Calculations on monoclinic Cs2Cu2MnCl6 (No. 12) with r²SCAN+U+rVV10 yield a splitting between the top valence band and the next same-spin band of 0.02 eV.

Calculations on tetragonal RbMoO(PO4)Cl (No. 129) with r²SCAN+U yield a splitting between the top valence band and the next same-spin band of 0.09 eV.